DFT results

AlN with dual cation substitution by Zn (16.7%) and Zr (16.7%) in the layered-hexagonal (h-BN-type) phase, layers held planar, clamped to the wurtzite phase's (0001) plane at -3% biaxial strain, one quasi-random Al32Zn8Zr8N48 cell / DFT-LDA (remark: not checked against measurements) / relative energy with respect to the wurtzite film 487.2 meV per formula unit
layered hexagonal GaN alloyed with In (16.7% of the cation sublattice), flat layers imposed, clamped to the wurtzite phase's (0001) plane at +3% biaxial strain, one quasi-random Ga40In8N48 cell / DFT (PBEsol) (remark: not checked against measurements) / relative energy with respect to the wurtzite film 395.8 meV per formula unit